Simulation summary

* EuCa in P4/mmm: SevenNet-0 (machine-learned potential) (remark: not the ground state; without LO-TO splitting) highest zone-center phonon frequency 112 cm-1